First-principles data

K5AgSe3 (space group P-62m) by GGA-PBEsol -> V/N 36 Å3/atom
TiY3O6 (space group Cm) by MACE-MPA-0 (machine-learned potential) -> V/N 14 Å3/atom